C15 NaPt2 (Fd-3m), r2SCAN lattice parameters and atomic positions | PBEsol + Boltzmann transport with a constant mean free path (remark: the same calculation in r2SCAN missed its lab check) | apparent carrier density from the size of the mean Hall coefficient at 295 K 3.55 ×10²² cm⁻³ | Hall mobility at 295 K per nm of mean free path 1.33 cm²/(V s)